Task: estimate the r²SCAN+D3(BJ) result for Cl replacing S (next to 3 Nb) in PtNbS4 (P-3m1) (1 in 16).
Answer: a-axis lattice constant 3.488 Å, c lattice constant 11.07 Å, mean dopant–neighbour distance over the 3 closest atoms 2.681 Å and per-atom volume change ΔV/V0 0.747 %

Q: What does HSEsol give for an isolated sheet of ReWS4 (Pmmn) (3 layers)?
A: The calculated Eg is 0.00 eV.

Q: What does PBEsol give for a neutral Mo-on-Hf antisite (8-fold site) in Hf4MoPd3 (P4/mmm) (32-atom cell, from the pure elements)?
A: The formation enthalpy is 1.73 eV.

Task: estimate the r²SCAN+D3(BJ) result for Bi4S2TeSeCl4 (Cm).
Answer: E_form -0.76 eV per atom

Q: What does PBEsol give for S replacing O (site 1 of 4) in SnHf3O8 (P2) (1 in 16)?
A: The substitutional energy is 4.71 eV.

Task: estimate the PET-OMat-S (machine-learned potential) result for Zr2Fe2CSi2 (C2/m).
Answer: cell volume per atom 13.7 Å³ per atom

Q: What does PBEsol+DMFT give for the (10-10) surface of La3RhAg2In3 (P-62m) (6.5 Å film)?
A: The largest lasting magnetic moment of any d shell in the paramagnetic regime is 0.042 μ_B, the maximum short-time (τ = 0) d-shell moment is 1.207 μ_B and the quasiparticle mass renormalisation is 1.008.

Q: What does PBEsol give for a neutral missing Mo atom (site 1 of 2) in ReMo2TaSe8 (Pmm2) (24-atom cell, from the pure elements) (remark: doubtful: it includes the strain energy of another functional's geometry)?
A: The formation enthalpy is 3.94 eV.

Q: What does r²SCAN+rVV10 give for an isolated sheet of PbInClI2 (Cmcm) (1 layer)?
A: The average nearest-neighbor distance is 3.051 Å, the thickness excluding van der Waals radii is 6.118 Å, the a-axis lattice constant is 4.473 Å and the b-axis lattice constant is 10.90 Å.

Q: What does PBEsol give for the (110) surface of Li2ZnGeO4 (Pmn21) (8.2 Å film)?
A: The electron affinity χ is 2.99 eV.

Q: What does r²SCAN+rVV10 give for the Zn5S2SeTe2 (100) surface (I-4m2) (6.1 Å film)?
A: The surface energy γ is 0.53 J/m^2.

Task: estimate the PET-MAD-S 1.6 (machine-learned potential) result for Ru2Rh3Pt4 (C2/m) (remark: without LO-TO splitting).
Answer: top zone-centre optical mode 224 cm⁻¹

Q: What does r²SCAN give for the TiCs2ClBr5 (100) surface (I4mm) (11.2 Å film)?
A: The ionization potential is 6.58 eV.

Task: estimate the PBEsol result for AgYMg4 (Pmma).
Answer: E_form -0.14 eV per atom

Task: estimate the PBEsol result for the Sn4Co (100) surface (P4/nbm) (12.4 Å film) (remark: doubtful).
Answer: N(E) within ~0.2 eV of EF 0.530 states/eV per atom

Q: What does HSE06 give for Cs replacing K in AlAg2KF6 (R-3) (1 in 4) (remark: doubtful: it includes the strain energy of another functional's geometry)?
A: The substitutional energy is 0.42 eV.